Computed values

crystal  symmetry  case  functional  lowest Γ-point phonon frequency excluding acoustic modes (imaginary reported as negative) [cm⁻¹]
tetragonal CsRbBrI  P4/mmm  uniaxial strain ε = -1% along [100]  optB88-vdW  30.59
orthorhombic MnFe₄PdPt₂  Pmmm  -  MACE-MPA-0 (machine-learned potential)  85.99